Computed values

Within ωB97M-V/SMD//B3LYP-D4 with no outer waters, [Fe(C3H2O4)3]3- (solvent: water) (octahedral, sextet, ligand bound by 6 carboxyl O; ligand, in any protonation state: malonate) is found to have a lowest Wiberg bond order from Fe to the ligand's carboxyl O of 0.27 and a highest Wiberg bond order from Fe to the ligand's carboxyl O of 0.28.